Calculated properties

At the HSE06 level, Al2CoSO8 (space group #65) (+0.8% (001) biaxial strain) shows a calculated band gap of 1.77 eV.
At the PBEsol+DMFT level, PdPtFe3Mn3 (space group #99) (at the lattice parameters of Mn3Fe3PtNi) shows a calculated band gap of 0.00 eV.
According to CAM-B3LYP, C10H12N2 (space group #14) (external pressure of 1 GPa) has a calculated band gap of 7.91 eV.
At the LDA level, VTi2Si2 (space group #127) shows a calculated band gap of 0.00 eV.